DFT results

cubic zirconium oxide sulfide by r2SCAN+rVV10 → G-modulus 59 GPa, Young modulus 157 GPa